Computed values

crystal & symmetry & theory & volume [Å³/atom] \\
\hline
Li$_2$Ba$_2$AsBi & P$\bar{6}$m2 & hybrid DFT (HSE06) & 30.1 \\